DFT results

Within binary-encounter-Bethe (BEB) theory on Hartree-Fock orbitals with an ωB97M-V threshold, gaseous NbBr4 (name: niobium tetrabromide) (remark: not checked against measurements; its ionization threshold is unsure; Hartree-Fock's electronic state may differ from DFT's) is found to have a peak value of the total electron ionisation cross-section Q_ion of 18.9 Å² and an electron impact energy at maximum σ_ion of 65 eV.
polar Pca2₁ HfO2 containing Gd on 6.25% of cation sites together with compensating O-site vacancies on 1.56% of O sites ((001)-oriented film, ε = 0% (biaxial), one Hf30Gd2O63 special quasirandom structure, monodomain, x1 along the long cell axis, x3 along P referenced to fluorite) was studied in DFT (PBEsol) (remark: not checked against measurements), where its 33 component of the piezoelectric stress tensor e equals -1.32 C/m², its 31 component of the piezoelectric stress tensor e equals -1.36 C/m², its 32 component of the piezoelectric stress tensor e equals -1.37 C/m², its 15 component of the piezoelectric stress tensor e equals -0.20 C/m² and its 24 component of the piezoelectric stress tensor e equals 0.64 C/m².
The (20-21) facet of Ru (ruthenium) [P63/mmc] (vicinal, unreconstructed, terrace plane: (10-10), terrace termination: short d_12, edge termination: lowest PBEsol energy, min. CN: 8 (Ru)) was studied in RPBE on rescaled PBEsol geometries (remark: not checked against measurements), where its work function equals 4.66 eV. In the lab, Ru (hcp, P63/mmc) shows a work function of 4.8 eV (polycrystal).
Within HSE06+D3(BJ)//r2SCAN+rVV10, manganese cluster containing 6 atoms on alpha-cristobalite SiO2(101), single silanol density 4.9 per nm² (unreacted on the surface) (remark: the same calculation in r2SCAN+rVV10 missed its lab check; may include a change of the surface itself; a much lower form may have been missed; rests on an intact structure that is metastable against reacting with the surface; the program warned about an electronic state; the flat form may be barely stable, or a saddle; its magnetic state differs between methods; the flat form isn't level) is found to have an energy of the heaped or upright form less the flat-lying form of -1.78 eV.
Within transition-state theory on HSE06-D3(BJ)//r2SCAN+rVV10, the reaction [C4H9O3P]H* + HfI4 → [C4H9O3P]HfI3* + HI at a full inhibitor layer of butylphosphonic acid (bound by BuPO3H2 + OH* → PC4H10O3* + H2O; 3.3 per nm²), less one molecule per cell, on amorphous HfO2 with 6.7 OH per nm² (1.19 nm² cell, gas at 10 Pa) (remark: not checked against measurements; one patch of a glass that a learned potential made; with estimated vibrations) is found to have a base-10 logarithm of the per-site net rate in s⁻¹ at 150 °C, assuming no competing reactions of 0.6, a base-10 logarithm of the per-site net rate in s⁻¹ at 250 °C, assuming no competing reactions of 2.9 and a base-10 logarithm of the per-site net rate in s⁻¹ at 350 °C, assuming no competing reactions of 3.8.
wurtzite AlN co-doped with Zn (16.7% of cation sites) and Ti (16.7% of cation sites) ((0001) film, ε_xx = ε_yy = +3%, single SQS cell (Al32Zn8Ti8N48), single ferroelectric domain) was studied in r2SCAN+rVV10 (remark: not checked against measurements), where its elastic modulus C11 equals 302 GPa, its elastic modulus C12 equals 113 GPa, its elastic modulus C13 equals 116 GPa, its elastic modulus C33 equals 208 GPa and its elastic modulus C44 equals 109 GPa.
one Ag atom on a free-standing trigonal-prismatic (1H) WSe2 monolayer missing two adjacent Se atoms from its upper face (where the adatom comes to rest after approaching the upper face) was studied in r2SCAN+rVV10 (remark: this method missed its lab check), where its h above the central plane of the sheet equals 2.05 Å.
a single Mo adatom on the Cu(111) surface alloy with 25 at.% Ag in the outermost layer was studied in DFT (PBEsol) (remark: the same calculation in r2SCAN+rVV10 missed its lab check on metal adatoms; the added element's arrangement is assumed), where its E_b of the adatom relative to the free atom (negative = bound) equals -3.083 eV.
Within HSE06 ΔSCF on r2SCAN geometries, the metal atom (of those within 4 Å) whose 1s level changes most at interstitial H (charge +1) in a-InGaZnO4 (low density, 5.53 g/cc) (remark: not checked against measurements; a learned potential made the glass; without the cell's charged background, about 0.2 eV higher per unit of positive charge; some sites include a lasting rearrangement of the glass) is found to have a site-averaged Ga 2p CLS (10 Ga sites, site BE minus mean Ga BE in the defect-free film) of 0.28 eV, a lowest shift in Ga 2p core-electron binding energy (ΔCEBE) among 10 gallium sites, measured from the gallium mean in the defect-free film of -0.11 eV, a highest gallium 2p binding-energy shift among the 10 sites occupied by gallium, with that element's mean in the defect-free film taken as zero of 0.75 eV, a site-averaged In 3d CLS (11 In sites, site BE minus mean In BE in the defect-free film) of 0.25 eV, a lowest shift in In 3d core-electron binding energy (ΔCEBE) among 11 indium sites, measured from the indium mean in the defect-free film of -0.30 eV and a highest indium 3d binding-energy shift among the 11 sites occupied by indium, with that element's mean in the defect-free film taken as zero of 0.77 eV.
Within r2SCAN meta-GGA, In at the Σ9 (221)[1-10] symmetric tilt grain boundary in bcc Mo (substituting for Mo 1.1 Å from the boundary plane, one solute atom per 0.89 nm²) (remark: this method missed its lab check) is found to have a dopant or impurity segregation energy, bulk Mo substitutional site as zero (negative if trapped) of -0.58 eV.
The reaction HF(g) → HF(surface, split or whole) on HF/a-Al2O3 (coverage 14.4 nm⁻², clean starting surface) (lateral cell area of 1.11 nm²) was studied in r2SCAN+rVV10 (remark: not checked against measurements; a rebuilt layer, which a real surface needn't reach; one patch of a glass that a learned potential made; the slab may be too thin), where its mean energy change of the reaction on going from zero to this coverage equals -1.51 eV and its mean energy change of the reaction on going from 9.9 nm⁻² to this coverage equals -1.25 eV.
the dissociation of gas-phase Mo(O)H⁺ into MoO⁺ and H was studied in ωB97M-V//ωB97X-D3(BJ) (remark: not checked against measurements; a ground state's spin is unsure), where its fragmentation energy at 0 K equals 2.67 eV.
Within RPBE at r2SCAN's lattice, an interstitial nitrogen atom paired with an interstitial nitrogen atom in 4H-silicon carbide (4H polytype, 0 charge state, C1 symmetry) is found to have a minimum N-C bond distance at the defect site of 1.438 Å and a length of the 2nd shortest N–C bond at the defect center of 1.462 Å.
MoCl4 + CH3OH → Mo(CH3O)Cl3 + HCl (gas-phase protonolysis) was studied in PBE0-D3(BJ)//ωB97X-D3(BJ) (remark: the same calculation in ωB97M-V missed its lab check on activation energies; the saddle lies below the separated products), where its enthalpy barrier at 298 K with respect to the free reactants on the triplet potential energy surface equals -4.2 kJ mol⁻¹.
A Si atom (bonded to 1 H at 1.57 Å and 3 Si at 2.39 to 2.44 Å; bonded to the added H; 1.5 Å into the Si from the interface) at interstitial H (charge -1; 0.7 Å into the Si from the interface) in a stack of Si4O5N2 layer on the (001) surface of silicon was studied in r2SCAN ΔSCF on HSE06 geometries (remark: atoms' shifts narrowly missed their lab check; one small model of the interface; the frozen core made Si's shifts 12% too large in test molecules), where its ΔE_B(Si 2p) referenced to the mean E_B inside the Si without the defect equals -0.28 eV.
Substitutional nitrogen paired with substitutional tin in diamond cubic silicon (charge +1, atom: Sn with 1 N at 2.41 Å and 3 Si at 2.57 Å, part of the defect) was studied in r2SCAN ΔSCF (remark: such values missed their lab check, which had only other elements; one k-point can split like atoms by about 0.3 eV; less sure, as charge may have moved towards the hole), where its Sn 3d BE shift referenced to the tin-on-silicon defect with charge 0 equals 1.10 eV and its Sn 3d XPS shift due to final-state effects (referenced to tin substituting for silicon in the 0 charge state) equals 0.03 eV.